DFT results

GaAlInN3 (Cc) | WC (remark: doubtful: it includes the strain energy of another functional's geometry) | mixing energy relative to GaAl2N3 and GaIn2N3 in the Cc structure: 11.62 meV per atom
Ga2Al3InN6 (P1) | HSE06 hybrid DFT (remark: doubtful: it includes the strain energy of another functional's geometry) | mixing energy relative to GaAl2N3 and GaIn2N3 in the Cc structure: 24.54 meV per atom